Simulation summary

rhombohedral ZrCaAs2 (No. 160) by DFT-r2SCAN => occupation n_4d per Zr atom 2.8, occupation n_4s per As atom 1.7, centroid of the occupied As 4s PDOS (E_F = 0) -10.60 eV, occupation n_4p per As atom 4.2, centroid of the occupied As 4p PDOS (E_F = 0) -2.54 eV
trigonal PtMgAsO6 (No. 163) by DFT-r2SCAN => V_zz at the Mg nucleus -0.15 ×10²¹ V/m², magnesium electric field gradient (EFG) asymmetry parameter 0.00, abs(C_Q) for Mg 0.739 MHz, highest ν_NQR(Mg) 0.222 MHz, V_zz at the As nucleus 3.21 ×10²¹ V/m², arsenic electric field gradient (EFG) asymmetry parameter 0.00
trigonal Pb2AgCs3Br9 (No. 164) by r2SCAN+rVV10 => Drude plasma energy ħΩ_p 1.75 eV, r.m.s. Fermi speed 3.47 ×10⁵ m/s, product of electrical resistivity ρ and carrier mean free path λ 60.5 ×10⁻¹⁶ Ω m², lowest plasma frequency ω_p 1.71 eV, largest principal plasma frequency 1.82 eV, product of bulk resistivity and mean free path (ρ_0λ) along the optimal axis 58.8 ×10⁻¹⁶ Ω m²
CdBeTe2 (Pna21) by r2SCAN+rVV10 => effective mass of electrons 0.40 m_0
hexagonal AlPo (No. 194) by r2SCAN+rVV10 => valence-band separation E_v1 − E_v2 0.78 eV
tetragonal Al16Pd3Y4 (No. 123) by DFT-r2SCAN => bare Drude plasma energy 3.07 eV, smallest eigenvalue of the unscreened plasma frequency tensor 1.94 eV, lowest bulk plasmon energy 15.41 eV, solar absorptance α_s (opaque) 42 %, luminous transmittance of a 10 nm thick film 16 %, hyperbolic bandwidth 0.00 eV
tetragonal Pd4NiTi5 (No. 123) by DFT-r2SCAN => ΔH_f -0.5 eV per atom
monoclinic NiTi2Si2 (No. 12) by DFT-r2SCAN => average QTAIM charge of Ti 1.34 e, average QTAIM charge of Ni -0.95 e, average QTAIM charge of Si -0.87 e
monoclinic C4H4N6O2 (No. 14) by r2SCAN+rVV10 => convex hull distance ΔE_hull 283 meV/atom, cohesive energy 4.82 eV per atom, mass density 1.93 g/cm^3
triclinic W2O13P3 (No. 2) by r2SCAN+U => stiffness matrix element C24 18.4 GPa, stiffness matrix element C25 6.4 GPa, stiffness matrix element C26 3.6 GPa, stiffness matrix element C34 15.1 GPa, stiffness matrix element C35 2.7 GPa, stiffness matrix element C36 -0.2 GPa
Ba4Ga3Sn (Pmm2) by DFT-r2SCAN => net spin magnetic moment including spin–orbit interaction 1.41 μB per formula unit
monoclinic Y5P4Se (No. 12) by DFT-r2SCAN => resistivity–mean free path product along the worst axis 36.7 ×10⁻¹⁶ Ω m²